DFT results

4H-SiC (space group P63mc), vacancy of C next to a vacancy of C, on the quasi-cubic site of C and the quasi-cubic site of C, net spin 0 μB at charge 0 and 1 μB at charge -1; HISS + one-dimensional multiphonon theory with HSE06 coupling (remark: from an extrapolated curve; such values missed their lab check badly, and real capture can be far faster); direct nonradiative multiphonon electron capture cross section at T = 300 K, initial charge state 0: 3.2e-16 cm²
GaAs (gallium arsenide) (space group F-43m), ordered alloy with S on 1 of 8 As sites, neutral Ga8As7S cell of symmetry F-43m, in tension along [111], other stresses relaxed; HSE06 on r²SCAN geometries (remark: not checked against measurements; a rough estimate, from a coarse k-mesh; earlier instabilities weren't tested); theoretical tensile strength (estimated at the strain of the r2SCAN stress peak): 8.86 GPa
gas-phase reaction GeMe3(NHtBu) → GeMe3(NH2) + Me2C=CH2; transition-state theory on ωB97M(2)//PBE0-D3(BJ) (remark: not checked against measurements); log10 of the first-order rate coefficient at the high-pressure limit, in s⁻¹, at 200 °C: -17.7; log10 of the first-order rate coefficient at the high-pressure limit, in s⁻¹, at 300 °C: -12.3; log10 of the first-order rate coefficient at the high-pressure limit, in s⁻¹, at 400 °C: -8.5
B + Na system (two neutral atoms in free space), lowest electronic state found, the interaction energy over the bare nuclei's repulsion; scalar-relativistic r²SCAN (remark: not checked against measurements); φ(r = 0.25 Å): 0.279; φ(r = 0.3 Å): 0.238; φ(r = 0.35 Å): 0.201; φ(r = 0.4 Å): 0.167; φ(r = 0.45 Å): 0.138; φ(r = 0.5 Å): 0.113
diamond cubic Si, yttrium interstitial defect, net spin 2 μB at charge +1 and 3 μB at charge 0; HSE06 (remark: the spin is unsure; such values missed their lab check); Franck–Condon relaxation energy in charge state +1 after a vertical transition from charge state 0: 0.06 eV; Huang-Rhys parameter for charge state +1, from the relaxed geometry of charge state 0: 2.0; ħΩ (charge +1, +1/0 configuration coordinate): 28 meV; Franck–Condon relaxation energy in charge state 0 after a vertical transition from charge state +1: 0.05 eV; Huang-Rhys parameter for charge state 0, from the relaxed geometry of charge state +1: 1.8; ħΩ (charge 0, +1/0 configuration coordinate): 27 meV
Zr5RuSb3 (space group P63/mcm), r2SCAN structure; r²SCAN + Boltzmann transport with a constant mean free path (remark: not checked against measurements); three-axis average of the transverse orbital MR at a field-mean free path product of 100 T nm: 6.5 %; three-axis average of the transverse orbital MR at a field-mean free path product of 1000 T nm: 120 %; three-axis-averaged longitudinal orbital magnetoresistance at Bλ = 100 T·nm: 4.0 %; three-axis-averaged longitudinal orbital magnetoresistance at Bλ = 1000 T·nm: 44 %
ring-opening step cyclo[CCCHCHCH]* → CCHCHCHC* on Al/Ir-terminated IrAl(110); RPBE//rev-vdW-DF2 (remark: the barrier may be too low, as DFT didn't follow the whole path); barrier height from the adsorbed reactant to the transition state: 0.87 eV
wurtzite GaN (space group P63mc), N on Ga's site, charge +3, spin 1/2, about Cs symmetry, nucleus: N with 3 Ga at 1.92 to 1.95 Å, with the most spin; r²SCAN on HSE06 geometries; e²Qq/h (¹⁴N): 4.25 MHz; atomic spin population (Voronoi partitioning): 0.833 electrons
Sb-doped SiGe (F-43m, 6.25% of Si sites substituted, 1.5×10²¹ cm⁻³), ordered alloy, periodic array of neutral dopants, at the undoped r2SCAN lattice, no spin-orbit coupling; TASK on r²SCAN geometries (remark: the same calculation in HSE06 missed its lab check; the sampled k-points may miss some valleys); EF − E_VBM: 1.412 eV; electron optical mass: 0.383 m_0; bare plasma energy: 2.30 eV
wurtzite AlN with 12.5% Mg and 12.5% Sn on the cation sublattice, stress-free, one quasi-random Al36Mg6Sn6N48 cell; r²SCAN+rVV10; average effective coordination number of Al: 3.9; average bond length of Al: 1.897 Å; average effective coordination number of Sn: 4.0; average bond length of Sn: 2.047 Å; average effective coordination number of Mg: 3.9; average bond length of Mg: 2.050 Å
t-Hf0.5Zr0.5O2:La (P42/nmc) with 12.5% La on the cation sublattice and 3.12% charge-compensating V_O on the O sublattice, clamped to the polar phase's (111) plane at +2% biaxial strain, in its own lowest orientation, one quasi-random Hf14Zr14La4O62 cell; r²SCAN (remark: the same calculation in r2SCAN+rVV10 missed its lab check; the tetragonal cell is distorted, and is tetragonal only on average); one third of the trace of the static dielectric tensor at fixed strain: 48.6; static permittivity normal to the film at fixed strain, with its fourfold axis at about 55° to the film's normal: 41.3; lowest principal low-frequency permittivity at constant strain, electronic plus ionic: 29.3; intermediate principal component of the static permittivity tensor (clamped): 42.2; ε_max^S (static, largest principal value): 74.2
amorphous In-Zn mixed oxide with a molar In-to-Zn ratio of 1:3, O atom (bonded to 1 In and 4 Zn at 1.98 to 2.45 Å), defect-free, quenched sample 2; HSE06 on r²SCAN geometries (remark: such values missed their lab check; a learned potential made the glass); ¹⁷O QCC (C_Q): 3.48 MHz
4H-SiC (P63mc) with Ga on 2.08% of the Si sites (1.0×10²¹ cm⁻³), periodic array of neutral dopants, site beside 4 C (hexagonal), at the undoped r2SCAN lattice, site symmetry 3m, no spin-orbit coupling; r²SCAN (remark: the same calculation in HSE06 missed its lab check; another form is close in energy, and other methods may prefer it); calculated Eg(doped) − Eg(undoped), taken between host-like band edges: -0.010 eV
a parallel bilayer of BN in Ab Bc stacking, at +4% biaxial strain, sites lettered from the bottom, anions in capitals; HSE06 on r²SCAN+rVV10 geometries (remark: not checked against measurements); change in average atomic-site electrostatic potential from the bottom layer to the top layer: 130.9 mV
clean (0001) surface of ruthenium, surface Ru atom (bonded to H and 9 Ru, and to Si of the adsorbate; 0.1 Å above the adsorbate-free surface's top heavy atom; one of 3 alike) beside intact adsorbed SiH3, coverage 0.99 per nm²; r²SCAN on r²SCAN+rVV10 geometries (remark: at best metastable, as a reacted form is lower); ground-state QTAIM charge of Ru: -0.14 e; Bader charge on Ru in the core-hole state, including the charge of the hole: -0.41 e
the reaction Al(N(CH3)2)(Cp)* → Al(Cp)* + N(CH3)2* on Al/Ni-terminated NiAl(110); harmonic transition-state theory on rev-vdW-DF2 (remark: this method missed its lab check on barriers); log10 k_fwd (s⁻¹) at 200 °C: 5.7; log10 k_fwd (s⁻¹) at 300 °C: 7.0; log10 k_fwd (s⁻¹) at 400 °C: 7.9; log10(k_rev/s⁻¹) at 300 °C, per site at unit coverages: 10.0
pristine (001) facet of C54-type TiSi2, surface Ti atom (bonded to 7 Si, and to O of the adsorbate; level with the adsorbate-free surface's top heavy atom) beside reacted O3 (split into 3 × O (on Si and Ti)), coverage 0.64 per nm²; r²SCAN on r²SCAN+rVV10 geometries (remark: the thin slab distorts; the surface is metastable, as it has a lower form; other products may be lower); ground-state QTAIM charge of Ti: 1.46 e; Bader charge on Ti in the core-hole state, including the charge of the hole: 1.07 e
α-Al2O3 (space group R-3c), Br on O's site, net spin 1 μB at charge +2 and 0 μB at charge +1, in a metastable form at charge +1; HSE06 (remark: one charge is never the lowest (negative U); such values missed their lab check); luminescence band width at 0 K for capture of an electron by the defect with charge +2: 0.70 eV
formation of neutral [Co(HPO4)(H2O)5] and H⁺ from the [Co(H2PO4)(H2O)5]⁺ cation in water, ligand, in any protonation state: phosphate; r²SCAN-D4/SMD//B3LYP-D4 with no outer waters and a literature proton hydration energy (remark: the same calculation in ωB97M-V/SMD missed its lab check; the method's mean absolute error on like measurements is 4.0 log units; a structure keeps a stray imaginary mode); pKa (25 °C): 3.8
amorphous HfO2 with 6.7 OH per nm², reaction O-H* + HfCp(NMe2)3 → O-Hf(C5H5)(NMe2)2* + HNMe2 (HfCp(NMe2)3 = (cyclopentadienyl)tris(dimethylamido)hafnium) at a full inhibitor layer of hexafluoroacetylacetone (enol) (bound by Hhfac + OH* → C5HO2F6* + H2O; 2.5 per nm²), 1.19 nm² cell; r²SCAN+rVV10 (remark: not checked against measurements; from a constrained structure, not a true saddle; one patch of a glass that a learned potential made); energy of the transition state with respect to the separated reactants: 3.71 eV; activation barrier relative to the adsorbed state: 4.46 eV; shift of the transition-state energy by the inhibitor, inhibited less uninhibited surface, each at its best site: 5.44 eV
InGaZnO4 in the amorphous phase, Ga atom (bonded to 4 O; 2.62 Å from the defect) at interstitial H (charge -1; as a hydroxyl; nearest metals Ga at 2.3 Å, In at 2.4 Å, Ga at 2.4 Å, Ga at 2.6 Å and In at 3.0 Å); r²SCAN (remark: not checked against measurements; a learned potential made the glass; metals trap two of the electrons, and in HSE06 such forms are almost never as stable as charge +1; includes a lasting rearrangement of the glass; without the cell's charged background, about 0.2 eV higher per unit of positive charge; with the core hole its sign may differ); initial-state gallium 1s core-electron binding energy minus its mean value in the film without defects: 0.14 eV; defect-induced initial-state shift in the Ga 1s binding energy of the same atom: -0.10 eV
Ca + Hf system (two neutral atoms in free space), lowest electronic state found, classical scattering by the repulsive part of the potential, Hf striking Ca at rest, by laboratory energy; scalar-relativistic r²SCAN (remark: not checked against measurements); Sn(E = 545 eV): 693 eV Å²; Sn(E = 1636 eV): 1280 eV Å²; Sn(E = 5454 eV): 2330 eV Å²; Sn(E = 16361 eV): 3660 eV Å²
a-SiCN:H with 39 at.% H (modeled as Si36N22C28H54), reaction Si-C + NH3 → Si-NH2 + H-C of one molecule with one Si-C bond, at one 1.89 Å bond picked for a low product, with the attacked Si bonded to 1 H, 1 N and 2 C, and the leaving C to 1 H and 3 Si at angles of 90°, 110° and 146° to the bond, with the molecule beside it, before it reacts; r²SCAN+rVV10 (remark: the glass is a bond-switching model); separation between the Si under attack and the departing C: 1.89 Å; separation between the Si under attack and the incoming molecule's N: 5.15 Å; N–H distance (N from the molecule, H the transferred atom): 1.02 Å; C(leaving)–H(transferred) distance: 5.41 Å
B + I system (two neutral atoms in free space), lowest electronic state found, relative to the separate atoms; scalar-relativistic PBE0 (remark: not checked against measurements); interatomic potential at 1.1 Å: 38.86 eV; interatomic potential at 1.2 Å: 24.42 eV; interatomic potential at 1.3 Å: 14.49 eV; interatomic potential at 1.4 Å: 7.770 eV; interatomic potential at 1.5 Å: 3.306 eV; interatomic potential at 1.6 Å: 0.393 eV
the reaction CH2NCH* → CHNCH* + H* on Si-terminated tetragonal MoSi2(112); r²SCAN+rVV10//rev-vdW-DF2 (remark: the same calculation in rev-vdW-DF2 missed its lab check; the surface itself rearranges; the barrier may be too low, as DFT didn't follow the whole path); barrier height from the adsorbed reactant to the transition state: 1.36 eV
reactant complex of the gas-phase reaction Al(CH3CH(CH3)O)(CH3)2 + B(OH)(OSiH3)2 → Al(OB(OSiH3)2)(CH3CH(CH3)O)(CH3) + CH4, singlet; second reactant: a molecular model of boron's hydroxyl; surface modeled: silica; r²SCAN-D4//ωB97X-D3(BJ) (remark: not checked against measurements); enthalpy change from the free reactants at 298 K: -122.4 kJ mol⁻¹
gas-phase reaction ZnH(OEt) → Zn + EtOH; transition-state theory on ωB97M-V//PBE0-D3(BJ) (remark: not checked against measurements); log10 of the first-order rate coefficient at the high-pressure limit, in s⁻¹, at 200 °C: -16.4; log10 of the first-order rate coefficient at the high-pressure limit, in s⁻¹, at 300 °C: -11.1; log10 of the first-order rate coefficient at the high-pressure limit, in s⁻¹, at 400 °C: -7.4
gas-phase reaction CH3CH(CH3)NHCCH → CH3CHCH2 + CHCNH2; transition-state theory on ωB97M-V//PBE0-D3(BJ) with Lindemann falloff (remark: this method missed its lab check on main-group rates); base-10 logarithm of the reaction rate constant in s⁻¹ at 300 °C in N2 at 100 Pa: -12.3
Pt(MeCp)Me3 adsorbed on Mo(110), with half a layer of O in threefold hollows (2×1), coverage 0.89 per nm², intact; vdW-DF2 (remark: not checked against measurements); electronic adsorption energy ΔE_ads, exothermic negative: -0.75 eV
polycrystalline RhAl (CsCl structure) interconnect line with a 1 nm insulating liner, trench twice as deep as wide, 295 K, diffuse walls, grains as long as the conductor is wide; r²SCAN + a Boltzmann-Landauer line model (remark: not checked against measurements; some of the line model's inputs missed their lab checks; the comparison may favor copper; the grain boundaries' resistance may not be converged); R_line/R_Cu (1 nm liner) in a 10 nm wide trench: 7.53; R_line/R_Cu (1 nm liner) in a 20 nm wide trench: 6.66; R_line/R_Cu (1 nm liner) in a 50 nm wide trench: 5.33
the reaction COOH* → COH* + O* on Ni(111); harmonic transition-state theory on RPBE//rev-vdW-DF2; log10 k_fwd (s⁻¹) at 200 °C: -1.3; log10 k_fwd (s⁻¹) at 300 °C: 1.1; log10 k_fwd (s⁻¹) at 400 °C: 2.9; log10(k_rev/s⁻¹) at 300 °C, per site at unit coverages: 0.3
amorphous Si3N4 with surface densities of 4.3 NH2 and 4.3 NH per nm², reaction [C4H7O2]* + Ru(EtCp)2 → EtCp* + [C4H7O2]Ru(EtCp) (Ru(EtCp)2 = bis(ethylcyclopentadienyl)ruthenium) at a full inhibitor layer of butanoic acid (bound by nPrCOOH + NH2* → C4H7O2* + NH3; 4.3 per nm²), 1.16 nm² cell, gas at 10 Pa; transition-state theory on ωB97M-V//r²SCAN+rVV10 (remark: not checked against measurements; from a constrained structure, not a true saddle; its edge-sharing tetrahedra may be unusually reactive; one patch of a glass that a learned potential made; the final products' energy is unknown; the slab has a lower form; with estimated vibrations); log10(net TOF / s⁻¹) at 150 °C, without competing reactions: -89.6; log10(net TOF / s⁻¹) at 250 °C, without competing reactions: -72.8; log10(net TOF / s⁻¹) at 350 °C, without competing reactions: -61.3